First-principles data

According to r2SCAN+rVV10, substitutional As on an Si site at the coincidence interface between Pnma NiSi(010) and bilayer graphene (lowest-energy site, 1 solute per 1.13 nm², 4:21 surface-cell match, 12.6° rotation, graphene strained 2.4% and 1%) (remark: an idealized interface, with no sites tried inside the graphene) has a shortest As-Ni distance from the solute of 2.33 Å, a shortest As-Si distance from the solute of 2.79 Å, a Bader charge of the As solute of -0.15 e and a Voronoi volume of the As solute of 19.9 Å³.